Simulation summary

Compound; Symmetry; System; Functional; Remark; Computed band gap [eV]
Sr₆In₂O; Fm-3m, #225; uniaxial [111] strain of +1%; HSE12s; -; 0.0
Cu₄Ge₂TeSSe₄; Cm, #8; ε_biax = -2% in the (010) plane; vdW-DF-cx; doubtful: the gap is so narrow that the bands may be crossed or inverted; 0.0